Simulation summary

HSE06 on r2SCAN+rVV10 geometries predicts that the SeWS/SWSe bilayer of Janus WSSe in the AbA BcB configuration (under a vertical pressure of 8 GPa, sites lettered from the bottom, anions in capitals) (remark: not checked against measurements) has a calculated band-gap energy of 1.01 eV.

DFT (LDA) gives carbon-doped t-ZrO$_{2}$ (P42/nmc), anion-site dopant fraction 3.12%, compensating oxygen-vacancy fraction 3.12% of O sites (stress-free, Zr32C2O60 cell) (remark: not checked against measurements) a calculated band-gap energy (counting any defect levels) of 2.44 eV.

HSE06 on r2SCAN+rVV10 geometries gives (C, O)-codoped wurtzite Al$_{0.67}$Sc$_{0.33}$N (2.08% and 2.08% of anion sites, respectively) (stress-free, one quasi-random Al32Sc16CN46O cell, uniform polarization reversal through the layered hexagonal structure) a calculated band-gap energy (at the transition state) of 2.49 eV.

r2SCAN+rVV10 predicts that barium-doped Hf$_{0.75}$Zr$_{0.25}$O$_{2}$, antipolar orthorhombic phase (Pbca), 6.25% of cation sites doped, 3.12% of oxygen sites vacant as compensation (stress-free, one quasi-random Hf23Zr7Ba2O62 cell) (remark: not checked against measurements) has a calculated band-gap energy (counting any defect levels) of 4.49 eV.

HSE06 on r2SCAN+rVV10 geometries predicts that an antiparallel bilayer of GaSe-type AlSe on PtSe2 in AbC AccA stacking (sites lettered from the bottom, anions in capitals, strained to a common lattice) (remark: not checked against measurements) has a calculated band-gap energy of 1.84 eV.

DFT-r2SCAN gives vacancy-compensated Ho-doped Pca2₁ ZrO$_{2}$, Ho on 18.8% of cation sites and vacancies on 4.69% of O sites (stress-free, one quasi-random Zr26Ho6O61 cell) (remark: not checked against measurements; the polar phase is strongly distorted; a more distorted form of the stress-free polar phase is lower; 4f levels left out) a calculated band-gap energy (counting any defect levels) of 3.94 eV.

DFT-r2SCAN predicts that the non-polar orthorhombic Pbcn phase of HfO$_{2}$ with uncompensated oxygen vacancies on 3.12% of the O sites (clamped to the polar phase's (111) plane at +2% biaxial strain, in its own lowest orientation, Hf32O62 cell) (remark: not checked against measurements) has a calculated band-gap energy (counting any defect levels) of 1.47 eV.

HSE06 on r2SCAN+rVV10 geometries predicts that rs-ZnO with 2.08% Si and 2.08% charge-compensating vacancies on the cation sites (stress-free, one quasi-random Zn46SiO48 cell) (remark: this method missed its lab check) has a calculated band-gap energy (counting any defect levels) of 2.83 eV.

HSE06 on r2SCAN+rVV10 geometries gives zinc-blende-type GaN alloyed with Mg and Sn at cation fractions of 12.5% and 12.5%, respectively (stress-free, one quasi-random Ga36Mg6Sn6N48 cell) (remark: this method missed its lab check) a calculated band-gap energy (counting any defect levels) of 2.27 eV.

HSE06 on r2SCAN+rVV10 geometries gives t-phase (P42/nmc) ZrO$_{2}$ with La and Sc dopants on 3.12% and 3.12% of the cation sites and compensating vacancies on 1.56% of the O sublattice (stress-free, one quasi-random Zr30LaScO63 cell) (remark: not checked against measurements) a calculated band-gap energy (counting any defect levels) of 5.57 eV.

HSE06 on r2SCAN+rVV10 geometries predicts that GaN:Zn,Si (8.33 and 8.33 cat%, respectively), layered hexagonal structure with the layers fixed flat (clamped to the wurtzite phase's (0001) plane at 0% biaxial strain, one quasi-random Ga40Zn4Si4N48 cell) (remark: this method missed its lab check) has a calculated band-gap energy (counting any defect levels) of 2.97 eV.

HSE06 on r2SCAN+rVV10 geometries gives ZrO$_{2}$ in space group Pca2₁ (No. 29) ((011) film at -3% biaxial strain, uniform polarization reversal through the tetragonal structure) a calculated band-gap energy (at the transition state) of 5.64 eV.

HSE06 on r2SCAN+rVV10 geometries gives perovskite SrTiO$_{3}$ with 4 Sr replaced by Ba in a supercell of 8 formula units (one quasi-random cell, (110) film at 0% biaxial strain, space group Cc) (remark: not checked against measurements; for one orientation of the dopants) a calculated band-gap energy of 3.63 eV.

r2SCAN+rVV10 gives ZnS:Cd (33.3 cat%), layered hexagonal structure with the layers fixed flat (stress-free, one quasi-random Zn32Cd16S48 cell) (remark: the same calculation in HSE06 missed its lab check) a calculated band-gap energy (counting any defect levels) of 1.85 eV.

HSE06 on r2SCAN+rVV10 geometries predicts that polar orthorhombic (Pca21) Hf$_{0.5}$Zr$_{0.5}$O$_{2}$ with La on 12.5% of the cation sites and W on 6.25% of the cation sites (stress-free, one quasi-random Hf13Zr13La4W2O64 cell, lowest unconstrained path found for polarization reversal in 32 formula units) has a calculated band-gap energy (at the transition state) of 3.97 eV.

HSE06 on r2SCAN+rVV10 geometries predicts that vacancy-compensated Lu-doped Pca2₁ HfO$_{2}$, Lu on 6.25% of cation sites and vacancies on 1.56% of O sites ((111) film at +2% biaxial strain, one quasi-random Hf30Lu2O63 cell, uniform polarization reversal through the tetragonal structure) has a calculated band-gap energy (at the transition state) of 5.40 eV.

HSE06 on r2SCAN+rVV10 geometries gives the P21/c monoclinic phase of HfO$_{2}$ with Ba dopants on 3.12% of cation sites and Mo co-dopants on 3.12% (stress-free, one quasi-random Hf30BaMoO64 cell) (remark: not checked against measurements) a calculated band-gap energy (counting any defect levels) of 2.53 eV.

DD-PBE0 on r2SCAN+rVV10 geometries gives Sr$_{5}$Ti$_{4}$O$_{13}$:Ba (Ruddlesden-Popper structure, 2 Ba in place of Sr per 2 f.u.) (lowest arrangement found, stress-free, space group Cm) (remark: not checked against measurements) a calculated band-gap energy of 3.24 eV.

r2SCAN+rVV10 predicts that AlN:Fe (16.7 cat%), layered hexagonal structure with the layers fixed flat (stress-free, one quasi-random Al40Fe8N48 cell) (remark: the same calculation in HSE06 missed its lab check; an electronic state is unsure) has a calculated band-gap energy (counting any defect levels) of 0.25 eV.

HSE06 on r2SCAN+rVV10 geometries predicts that polar o-ZrO$_{2}$ with 12.5% of the cations replaced by Ce ((111) film at -2% biaxial strain, one quasi-random Zr28Ce4O64 cell, lowest unconstrained path found for polarization reversal in 32 formula units) has a calculated band-gap energy (at the transition state) of 3.97 eV.

r2SCAN+rVV10 predicts that a 5-layer stack of H-MoTe2 in AbA BcB CaC BcB CaC stacking (sites lettered from the bottom, anions in capitals) (remark: not checked against measurements) has a calculated band-gap energy of 0.99 eV.

HSE06 on r2SCAN+rVV10 geometries predicts that anatase-type TiO$_{2}$ doped with 1 Ti-site Bi and 1 O-site F per 16 formula units (lowest arrangement found, stress-free, space group P1) (remark: not checked against measurements; functionals give different space groups) has a calculated band-gap energy of 2.61 eV.

r2SCAN+rVV10 gives layered hexagonal (held flat) AlN with Zn on 8.33% of the cation sites and Hf on 8.33% of the cation sites (clamped to the wurtzite phase's (0001) plane at -1% biaxial strain, one quasi-random Al40Zn4Hf4N48 cell) (remark: the same calculation in HSE06 missed its lab check) a calculated band-gap energy (counting any defect levels) of 2.53 eV.

DD-PBE0 on r2SCAN+rVV10 geometries predicts that RP Sr$_{4}$Hf$_{3}$O$_{10}$ ((001) film at 0% biaxial strain, space group P21/c) (remark: not checked against measurements; the Ruddlesden-Popper cell can't hold tilts that may lower it) has a calculated band-gap energy of 6.43 eV.

r2SCAN+rVV10 gives antipolar orthorhombic (Pbca) Hf0.5Zr0.5O2 with Er on 6.25% of the cation sites and compensating vacancies on 1.56% of the O sites (clamped to the polar phase's (001) plane at -2% biaxial strain, in its own lowest orientation, one quasi-random Hf15Zr15Er2O63 cell) (remark: not checked against measurements; 4f levels left out) a calculated band-gap energy (counting any defect levels) of 3.93 eV.

r2SCAN+rVV10 gives RP Ba$_{4}$Zr$_{3}$O$_{10}$ ((001) film at -2% biaxial strain, space group Cmce) (remark: not checked against measurements; the Ruddlesden-Popper cell can't hold tilts that may lower it) a calculated band-gap energy of 4.01 eV.

HSE06 on r2SCAN+rVV10 geometries gives polar orthorhombic (Pca21) ZrO2 with Y on 3.12% of the cation sites and Cl on 1.56% of the anion sites (stress-free, one quasi-random Zr31YO63Cl cell, uniform polarization reversal with oxygen crossing the cation planes, through Pbcm) a calculated band-gap energy (at the transition state) of 5.36 eV.

DFT (LDA) predicts that a perovskite cell of 8 CaTiO$_{3}$ units with co-substitution of 4 Ca by Na and 4 Ti by Nb (one quasi-random cell, stress-free, space group P1) (remark: not checked against measurements) has a calculated band-gap energy of 2.27 eV.

DD-PBE0 on r2SCAN+rVV10 geometries predicts that perovskite CaTiO$_{3}$ with 2 Ca replaced by Pb in a supercell of 8 formula units (one quasi-random cell, stress-free, space group P42mc) (remark: not checked against measurements) has a calculated band-gap energy of 3.38 eV.

HSE06 on r2SCAN+rVV10 geometries gives layered hexagonal (held flat) Al0.67Sc0.33N with Zn on 8.33% of the cation sites and Si on 8.33% of the cation sites (stress-free, one quasi-random Al24Sc16Si4Zn4N48 cell) (remark: this method missed its lab check) a calculated band-gap energy (counting any defect levels) of 2.63 eV.

HSE06 on r2SCAN+rVV10 geometries gives a bilayer of PtSSe (Se-Pt-S from the bottom) on H-MoTe2 in AbA BcA stacking (sites lettered from the bottom, anions in capitals, strained to a common lattice) (remark: not checked against measurements) a calculated band-gap energy of 1.42 eV.

HSE06 on r2SCAN+rVV10 geometries gives vacancy-compensated Sr-doped Pca2₁ Hf$_{0.5}$Zr$_{0.5}$O$_{2}$, Sr on 3.12% of cation sites and vacancies on 1.56% of O sites ((001) film at -1% biaxial strain, one quasi-random Zr16Hf15SrO63 cell) (remark: not checked against measurements) a calculated band-gap energy (counting any defect levels) of 5.22 eV.